Calculated properties

formula	symmetry	functional	remark	average bond length from Ge to its 10 closest atoms [angstrom]
Mn₂SiGe₃	No. 38	DFT (PBEsol)	not the ground state	2.590